formula; case; method; remark; Cu 2p3/2 core-electron binding energy (CEBE) from EF on a scale anchored to one measured line [eV]; Cu 2p3/2 binding energy shift relative to the substrate peak [eV]; Cu 2p3/2 BE shift from the substrate line (initial-state part only) [eV]; relaxation contribution to the Cu 2p3/2 chemical shift with respect to the substrate peak [eV]
uncovered (111) face of copper; "surface Cu atom (bonded to 9 Cu, and to Cl and Mo of the adsorbate; 0.1 Å above the adsorbate-free surface's top heavy atom; one of 2 alike) beside the adsorbed product of the step MoCl5 → MoCl4* + Cl*, at a coverage of 1.14/nm²"; r²SCAN ΔSCF on r²SCAN+rVV10 geometries; "its lab check passed, but had no case like this; the product may have lower forms"; 932.67; -0.14; -0.19; 0.05